First-principles data

With r2SCAN meta-GGA, we obtain for orthorhombic LiNiN in Pmc2₁ a stiffness matrix element C44 of 4.2 GPa, a stiffness matrix element C55 of 24.1 GPa and a stiffness matrix element C66 of 23.1 GPa.
With r²SCAN+rVV10, we obtain for orthorhombic Bi₂Te₃ in Fmm2 (remark: elastically unstable) a stiffness matrix element C44 of -7.3 GPa, a stiffness matrix element C55 of 18.4 GPa and a stiffness matrix element C66 of 23.4 GPa.